crystal, symmetry, case, functional, remark, energy of substitution [eV]
Y4SiPTe2, P2/m, "Sn substituting for Si, 1 in 4", r2SCAN, -, 0.44
trigonal TiMoCN, "P3̄m1, #164", "Nb on the Ti site (next to 6 N), sublattice concentration 1/8", PET-MAD-S 1.6 (machine-learned potential), -, 1.47
β-GaS, -, "Al on the Ga site, sublattice concentration 1/16", HSE06+D3(BJ), doubtful: it includes the strain energy of another functional's geometry, -0.47
monoclinic NbTe₄, "C2/c, #15", "Fe on the Nb site, sublattice concentration 1/6", PBEsol, -, 2.56
orthorhombic GaAlPAs, "Pmm2, #25", "Hg on the Al site, sublattice concentration 1/8", PBEsol, doubtful, 1.94
trigonal TaPtS₂Se₂, "P3m1, #156", "Nb on the Ta site, sublattice concentration 1/4", r2SCAN+rVV10, -, -0.14
rhombohedral SrIrRh₂Ga₄, "R3̄m, #166", "Na on the Sr site, sublattice concentration 1/4", HSE06, -, 1.25
hexagonal Al₂PAs, "P6̄m2, #187", "Si on the As site, sublattice concentration 1/9", PBEsol, -, 1.25